Calculated properties

monoclinic Zn2Si2AsP3 in C2
functional: HSE
calculated smallest direct band-gap energy E_g,dir: 1.88 eV
calculated band gap in the presence of spin-orbit coupling: 1.86 eV

wolframite-type ScTaO4, lithium interstitial
functional: r²SCAN
volume occupied by a single inserted Li atom: 5.3 Å^3
change in the cell's net magnetic moment due to a single lithium interstitial: 0.99 μ_B

Cs3AuSn4 in Pmmn, (010) surface
functional: r²SCAN
surface formation energy: 0.18 J m⁻²

orthorhombic Ac2MnO5(001) surface in Pnma
functional: r2SCAN+rVV10
surface formation energy: 0.99 J m⁻²

orthorhombic Pd5Al3 in Pbam
functional: r²SCAN
cell volume per atom: 14.3 Å³ per atom

orthorhombic Ta2BC(101) surface in Cmcm
functional: r²SCAN
vacuum work function: 3.98 eV

tetragonal YCr2Si2C in P4/mmm
functional: r²SCAN
volumetric mass density: 5.20 g/cc
decomposition energy (negative if stable): 21 meV per atom
cohesive energy: 5.13 eV per atom
DOS at E_F: 0.43 per eV per atom

ZnInAlS4 in I-4
functional: HSE
calculated electronic band gap: 3.29 eV

rhombohedral ScAl2CON in R3m
functional: r²SCAN
E_form: -1.83 eV per atom

tetragonal CoBe3 in I4/mmm
functional: r²SCAN
net magnetic moment μ: 0.25 Bohr magnetons per atom

NiAs-type TiSe in P63/mmc
functional: r²SCAN
E_form: -1.25 eV per atom
experiment: TiSe (phase not stated): formation enthalpy -222 kJ/mol (298.15 K, provisional value, uncertainty 42 kJ/mol, phase homogeneity range uncertain, calorimetry)

rock salt PbPo
functional: r2SCAN+rVV10
E_form: -0.33 eV per atom

orthorhombic Nb3N2(011) surface in Immm
functional: r²SCAN
surface formation energy: 2.32 J m⁻²

rhombohedral La2ZnNiO6 in R-3
functional: r2SCAN+U
net magnetic moment μ: 0.00 Bohr magnetons per atom

orthorhombic TiSnO4 in Cmmm
functional: r²SCAN
volumetric mass density: 5.67 g/cc
decomposition energy (negative if stable): 25 meV per atom
cohesive energy: 5.79 eV per atom

orthorhombic CoTeO3 in Pbca
functional: r²SCAN
E_form: -1.12 eV per atom